DFT results

1. Li2InGaO4 [I-4]: HSE06 lattice parameter along the a axis 4.542 Å, unit-cell edge length c 9.161 Å, density ρ 4.611 g/cm^3, average nearest-neighbour interatomic distance 1.916 Å, shortest O nearest-neighbour distance 1.856 Å, longest O bond length in the first coordination shell 2.050 Å
2. Al3Ga2Sb2As3 [Cm], biaxially strained by +1% in the (001) plane: HSE06 lattice parameter along the a axis 13.91 Å, b lattice parameter 4.195 Å, unit-cell edge length c 10.15 Å, density ρ 4.473 g/cm^3, average nearest-neighbour interatomic distance 2.508 Å, shortest Ga nearest-neighbour distance 2.471 Å
3. Fe2CoIr6 [P-31m]: PBEsol lattice parameter along the a axis 4.625 Å, unit-cell edge length c 6.382 Å, density ρ 18.60 g/cm^3, average nearest-neighbour interatomic distance 2.566 Å, shortest Ir nearest-neighbour distance 2.566 Å, longest Ir bond length in the first coordination shell 2.751 Å
4. CaRh2TlSn [I4mm], external pressure of 5 GPa: r2SCAN lattice parameter along the a axis 4.302 Å, unit-cell edge length c 11.33 Å, density ρ 9.010 g/cm^3, average nearest-neighbour interatomic distance 2.715 Å, average distance from the Sn site to its 4 nearest neighbors 2.529 Å
5. Ca4Cu4SbAs3 [I4mm], external pressure of 20 GPa: r2SCAN lattice parameter along the a axis 5.601 Å, unit-cell edge length c 12.78 Å, density ρ 6.306 g/cm^3, average nearest-neighbour interatomic distance 2.575 Å, shortest Ca nearest-neighbour distance 2.773 Å, longest Ca bond length in the first coordination shell 3.332 Å
6. Li2TlI3 [P-4m2], external pressure of 2 GPa: r2SCAN lattice parameter along the a axis 4.228 Å, unit-cell edge length c 10.60 Å, density ρ 5.250 g/cm^3, average nearest-neighbour interatomic distance 2.831 Å, shortest I nearest-neighbour distance 2.665 Å, longest I bond length in the first coordination shell 2.696 Å
7. InAl2NAs2 [P3m1]: r2SCAN lattice parameter along the a axis 3.859 Å, unit-cell edge length c 9.370 Å, density ρ 4.572 g/cm^3, average nearest-neighbour interatomic distance 2.210 Å, shortest In nearest-neighbour distance 2.313 Å, longest In bond length in the first coordination shell 2.313 Å
8. Hg5Se2Te3 [R3m], ε_[1-100] = -0.75%, uniaxial: r2SCAN lattice parameter along the a axis 4.522 Å, unit-cell edge length c 55.60 Å, density ρ 7.766 g/cm^3, average nearest-neighbour interatomic distance 2.753 Å, shortest Se nearest-neighbour distance 2.669 Å, longest Se bond length in the first coordination shell 2.737 Å
9. Mg3ZnSeTe3 [Cm], biaxially strained by -1.5% in the (100) plane: HSE06 lattice parameter along the a axis 14.84 Å, b lattice parameter 4.356 Å, unit-cell edge length c 7.549 Å, density ρ 4.140 g/cm^3, average nearest-neighbour interatomic distance 2.627 Å, shortest Se nearest-neighbour distance 2.507 Å
10. VRh2Ga [P4/mmm]: PBEsol lattice parameter along the a axis 2.786 Å, unit-cell edge length c 6.855 Å, density ρ 10.19 g/cm^3, average nearest-neighbour interatomic distance 2.607 Å
11. CaMg2La [Immm]: PBEsol lattice parameter along the a axis 5.550 Å, b lattice parameter 5.552 Å, unit-cell edge length c 7.815 Å, density ρ 3.139 g/cm^3, average nearest-neighbour interatomic distance 3.391 Å, average distance between Mg and its 8 nearest neighbours 3.394 Å
12. Ni2Ge [P6_3/mmc]: r2SCAN lattice parameter along the a axis 3.980 Å, unit-cell edge length c 5.031 Å, density ρ 9.144 g/cm^3, average nearest-neighbour interatomic distance 2.370 Å [lab value: a = 3.934, c = 5.056 Å (B8_1)]
13. Ba2TaSnO6 [P4/mmm]: PBEsol lattice parameter along the a axis 4.137 Å, unit-cell edge length c 8.397 Å, density ρ 7.746 g/cm^3, average nearest-neighbour interatomic distance 2.204 Å
14. AlIn3SnO8 [Cm]: r2SCAN (remark: doubtful: two programs disagree under PBEsol) lattice parameter along the a axis 12.98 Å
15. SiSn [P-6m2], +1% biaxial strain in the (0001) plane: r2SCAN lattice parameter along the a axis 4.275 Å, unit-cell edge length c 6.972 Å, density ρ 4.418 g/cm^3, average nearest-neighbour interatomic distance 2.496 Å, shortest Si nearest-neighbour distance 2.373 Å, longest Si bond length in the first coordination shell 2.620 Å
16. Ba3SrHf4O12 [Amm2], biaxially strained by +2.4% in the (001) plane: PBEsol lattice parameter along the a axis 8.448 Å, b lattice parameter 8.451 Å, unit-cell edge length c 8.198 Å, density ρ 7.976 g/cm^3, average nearest-neighbour interatomic distance 2.232 Å, shortest O nearest-neighbour distance 2.053 Å